{"formula": "C22H12Te4", "sg": "P-1", "xc": "HSE06+D3(BJ)", "remark": "doubtful: the cell isn't fully relaxed", "computed Eg^dir [eV]": 1.576, "direction-averaged hole mass mh (harmonic mean) [m_e]": 1.825}
{"formula": "Cd1 Cu4 Ti1", "sg": "F-43m, No. 216", "xc": "MACE-MPA-0 (machine-learned potential)", "min. optical phonon freq. at Γ (imag. as negative) [1/cm]": 75.98}
{"formula": "double perovskite Sr2AlTaO6", "sg": "Fm-3m", "xc": "DFT (LDA)", "average electron effective mass [m_e]": 0.74}
{"formula": "LaZrPd2Ge2", "sg": "P-3m1", "xc": "DFT (PBEsol)", "V/N [A^3/atom]": 19.6}